First-principles data

At the r2SCAN+D3(BJ) level, monoclinic WMo3SeTe7 in Pm, no. 6 shows a DOS near EF (about ±0.4 eV) of 0.269 states/eV per atom.

At the PBEsol+D3(BJ) level, an ultrathin sheet of In2SeS shows an electron band mass of 0.21 m_0.

At the PBE+D3(BJ) level, trigonal VZrS2Se2 in P3m1, no. 156 shows a mass density of 4.958 g/cc, a nearest-neighbor distance averaged over all atoms of 2.501 Å, a length of lattice vector a of 3.501 Å, a lattice parameter c of 11.49 Å and a mean V-site bond distance (CN = 6) of 2.463 Å.

According to r2SCAN, a sheet of NbWMoS6 has a DOS near EF (about ±0.2 eV) of 0.321 states/eV per atom.